First-principles data

At the B3LYP-D4/C-PCM level, the first transition state in the aqueous cleavage of the Zn-O bond of Zn(OH)(H2O)2-OSn(OH)3 (a cluster model of an oxide of In, Ga, Zn or Sn, such as IGZO or ITO) by F⁻ (3 further explicit waters, etchant at 1 mol/L, a path on which the metal first binds the new group; at this point: Zn-F forms) shows an internuclear distance of the scissile Zn–O bond to the leaving group of 2.010 Å, a modulus of the imaginary frequency ωi of 80 1/cm, a forming Zn–F bond distance of 2.628 Å and an entering group–reaction centre–leaving group angle of 68 °.
At the B3LYP-D4/C-PCM level, the intermediate in the aqueous cleavage of the Zn-O bond of Zn(OH)(H2O)2-OZn(OH)(H2O)2 (a cluster model of an oxide of In, Ga, Zn or Sn, such as IGZO or ITO) by HF (3 further explicit waters, etchant at 1 mol/L, a path on which the metal first binds the new group; at this point: with the bond whole and a new group other than water on the metal) shows an internuclear distance of the scissile Zn–O bond to the leaving group of 1.999 Å, a length of the new Zn-F bond of 1.900 Å and a ∠(new ligand–central atom–leaving group) of 114 °.
According to ωB97X-D3(BJ), gaseous Zn(OtBu)2 (name: bis(tert-butoxo)zinc) has a Zn–O interatomic distance (central atom to ligand) of 1.771 Å and a θ(O–Zn–O) of 175 °.
According to B3LYP-D4/C-PCM, the second intermediate in the aqueous cleavage of the Zn-O bond of Zn(OH)(H2O)2-OZn(OH)(H2O)2 (a cluster model of an oxide of In, Ga, Zn or Sn, such as IGZO or ITO) by two HF (3 further explicit waters, etchant at 1 mol/L, its parts already together, a path on which the metal first binds the new group; at this point: with the bond whole and a new group other than water on the metal) has an internuclear distance of the scissile Zn–O bond to the leaving group of 2.049 Å, a length of the new Zn-F bond of 1.891 Å and a ∠(new ligand–central atom–leaving group) of 112 °.
At the B3LYP-D4/C-PCM level, the first transition state in the aqueous cleavage of the Zn-O bond of Zn(OH)(H2O)2-OZn(OH)(H2O)2 (a cluster model of an oxide of In, Ga, Zn or Sn, such as IGZO or ITO) by NH3 (3 further explicit waters, etchant at 1 mol/L, a path on which the metal first binds the new group; at this point: Zn-N forms) shows an internuclear distance of the scissile Zn–O bond to the leaving group of 1.982 Å, a modulus of the imaginary frequency ωi of 194 1/cm, a forming Zn–N bond distance of 2.734 Å and an entering group–reaction centre–leaving group angle of 91 °.
According to ωB97X-D3(BJ), gaseous ZnO⁺ (doublet, cation of: zinc monoxide) has a d(Zn–O) of 1.792 Å.
According to ωB97X-D3(BJ), gaseous Zn(dmae) (name: (2-dimethylaminoethoxo)zinc) has a d(Zn–O) of 1.878 Å, a d(Zn–N) of 2.225 Å and an angle N-Zn-O of 86 °.
At the B3LYP-D4/C-PCM level, the first transition state in the aqueous cleavage of the Zn-O bond of Zn(OH)(H2O)2-OSn(OH)3 (a cluster model of an oxide of In, Ga, Zn or Sn, such as IGZO or ITO) by HF2⁻ (3 further explicit waters, etchant at 1 mol/L, a path on which the metal first binds the new group; at this point: Zn-F forms) shows an internuclear distance of the scissile Zn–O bond to the leaving group of 1.967 Å, a modulus of the imaginary frequency ωi of 109 1/cm, a forming Zn–F bond distance of 2.557 Å and an entering group–reaction centre–leaving group angle of 82 °.